Computed values

According to r2SCAN meta-GGA, a neutral Zn vacancy in stannite Cu2ZnGeSe4 (space group I-42m) (Zn-rich) has an E_f of 1.28 eV. According to r2SCAN meta-GGA, the (10-11) surface of Zr5S8 (space group R-3m) (ending in half a plane of S over 3 Zr) has an electron work function of 4.55 eV. At the r2SCAN with HSE06 band edges level, Pb2(SO4)F2 (lead fluoride sulfate) (space group C2/c) shows a p-type doping limit above the VBM of 0.79 eV. According to r2SCAN+rVV10 with HSE06 band edges, the point defect Na_Ba in Ba3P2Se8 (space group P21/c) (Wyckoff position 4e (0.42, 0.52, 0.33), at the chemical potential limit most favorable to the defect) has a formation energy at the VBM for charge state +1 of 0.80 eV, a formation energy at the VBM for charge state 0 of 0.92 eV and a formation energy at the VBM for charge state -1 of 1.28 eV. According to r2SCAN+rVV10 with HSE06 band edges, the point defect Sb_i in stibnite (antimony(III) sulfide) (Δμ at the growth limit of lowest defect ΔHf) has a formation energy at the VBM for charge state +3 of -1.13 eV, a formation energy at the VBM for charge state +2 of -0.03 eV, a formation energy at the VBM for charge state +1 of 0.69 eV, a formation energy at the VBM for charge state 0 of 2.17 eV and a formation energy at the VBM for charge state -1 of 3.29 eV. At the r2SCAN+U level, the (010) surface of Y2NiAlO6 (space group P21/c) (ending in O over O and Y) shows a surface energy γ of 1.44 J m⁻². According to r2SCAN meta-GGA, the (111) surface of ZnMn2Se4 (space group Fd-3m) (ending in Mn over Zn) has an electron work function of 3.35 eV. At the r2SCAN meta-GGA level, a random substitutional alloy of Sb1.467Al2.533C3 (space group R-3m) (remark: The cell didn't keep the structure that is given, since its atoms moved up to 1.2 Å from their sites, so its values are those of a distorted form) shows an enthalpy of mixing of 68.1 meV per atom, an interaction parameter of mixing Ω_mix of 0.513 eV per shared site, a density of 4.59 g/cm^3 and a unit-cell volume increase over the Vegard value of 2.4 %. At the r2SCAN+rVV10 level, the (130) surface of SnO (space group Pmn21) (ending in O (out of SnO) over Sn (out of SnO) and SnO, from the bulk band edges) shows an ionization potential (IP) of 5.14 eV. As measured, SnO (P4/nmm) has an ionisation energy of 4.65 eV (film, p-type, measured in air, photoelectron spectroscopy in air). According to r2SCAN+rVV10, the (011) surface of CrH16C8O2Br2 (space group P-1) (ending in H over 2 H, C, HC (out of H2C), HC, half a plane of H, C, H, O, H (out of H2C) and Br) has a surface energy γ of 0.21 J m⁻². According to HSE06 hybrid DFT, Ru on W's site in 2H-WS2 (space group P63/mmc) has a zero-phonon transition energy for electron capture by the q = +1 defect of 1.24 eV, a reorganization energy for electron capture by the q = +1 defect of 0.20 eV, a mean energy of the phonons coupled to electron capture by a center of charge +1 of 20 meV, a lower limit of the Huang-Rhys parameter for electron capture at q = +1 of 10.4, a classical barrier for nonradiative electron capture in the +1 charge state of 1.31 eV and an emission peak energy for radiative electron capture in charge state +1 of 1.03 eV. According to r2SCAN+rVV10, Ta2Te3 (space group C2/m) has a layer-to-layer distance in the crystal of 7.33 Å and a closest interlayer contact distance of 3.82 Å.